First-principles data

calcite CaCO3 (R-3c), B substituting for C, 1 in 8 | DFT-LDA | total spin magnetic moment of the cell 0.981 μ_B | maximum site-projected spin moment 0.282 μ_B